- BaGa3Sn (I4mm): HSE06 formation energy -0.45 eV per atom
- PbSi4C5 (I-4): PBEsol elastic constant C13 123.9 GPa, elastic constant C33 337.7 GPa, elastic constant C44 195.5 GPa, Poisson's ratio (Hill average) 0.190, longitudinal speed of sound in a polycrystal 8.515 km/s, transverse speed of sound in a polycrystal 5.267 km/s
- nickel cyanamide (R-3m): r2SCAN+rVV10 hole mass (harmonic mean over directions) 0.564 m_e, largest spin moment on one atom 1.510 μB
- YTi2AlC (P4/mmm): PET-OMAD-S (machine-learned potential) (remark: doubtful: the cell and its end members may not have kept one structure) energy of mixing from Y3AlC and Ti3AlC in the Pm-3m structure 131.6 meV/atom